DFT-r2SCAN predicts that the V_Ga-H complex near the interface of Al2O3 on GaN(0001) (3.4 Å into the GaN from interface 1, the Ga face, (0001), of GaN against Al2O3) (remark: one site in one model; a metastable level in HSE06; the same calculation in HSE06 missed its lab check) has a thermodynamic charge transition level ε(+1/0) referenced to the GaN valence band maximum of 0.25 eV and a thermodynamic charge transition level ε(0/-1) referenced to the GaN valence band maximum of 0.87 eV.
r2SCAN+rVV10 gives a surface Si atom (bonded to Si, and to 3 F of the adsorbate; 2.3 Å above the adsorbate-free surface's top heavy atom) beside reacted ClF3 (split into Cl (on Si) and 3 × F (on Si)) on hydrogen-terminated silicon (110) with one hydrogen atom on each outermost silicon atom (coverage 0.80 per nm²) (remark: other products may be lower) a Si–Si bond length of 2.33 Å and a Si(surface)-F(adsorbate) bond distance of 1.58 Å.
DFT-HSE06 gives a missing P atom neighboring a substitutional C impurity at the P site in indium monophosphide (in its lowest form at each charge) a V_rel (q = +2, E_F = VBM) of 3.0 Å³, a relaxation volume ΔV_rel of the +2 charge state, Fermi energy at the conduction band edge of 31.4 Å³, a min. slope of formation energy vs. (001) biaxial tensile strain across orientational variants of the defect, q = +2, E_F = VBM of -31 meV/%, a maximum dE_f/dε over defect orientations for biaxial tensile strain in the (001) plane, q = +2, E_F at the VBM of -3 meV/%, a rate of change of the formation energy with uniaxial-stress tensile strain along [110], q = +2, Fermi energy at the valence band edge, lowest value over orientations of -28 meV/% and a maximum strain derivative of the defect formation energy over orientations, uniaxial tension along [110], charge state +2, Fermi level at the VBM of -1 meV/%.
r2SCAN on r2SCAN+rVV10 geometries predicts that a C atom (in C2H6Al; bonded to 3 H and Al; C-Al 1.98 Å) of the adsorbed product of the step AlMe3 → AlMe2* + Me* on bare InAs(110) (coverage 0.64 per nm²) (remark: the product may have lower forms) has a Bader charge on C in the ground state of -0.63 e, a C Bader charge (core-hole state, incl. hole charge) of -1.39 e and a gain in QTAIM electron population of the adsorbate due to the core hole (exaggerates the charge transfer) of 0.22.